Task: estimate the r2SCAN+D3(BJ) result for AlBiSb2Te6 (space group R3m) (+1.6% biaxial strain in the (0001) plane).
Answer: strain-induced change in total energy 3.748 meV per atom and direction-averaged in-plane stress σip (positive for tension) 1.177 GPa

Q: What does PBE give for Co2FeCrP2 (space group P-62m)?
A: The average DOS within approximately ±0.4 eV of the Fermi level is 0.858 states/eV per atom, the degree of spin polarisation around EF is -15.82 % and the maximum spin magnetic moment on a single atom is 1.908 Bohr magnetons.

Task: estimate the PBEsol result for AuLi3H4O4 (space group Cm).
Answer: electron band mass 0.71 mₑ

Task: estimate the PBE+D3(BJ) result for Sn2S3Se (space group P3m1) (-0.75% biaxial strain in the (0001) plane).
Answer: strain-induced change in total energy 1.170 meV per atom and direction-averaged in-plane stress σip (positive for tension) -1.081 GPa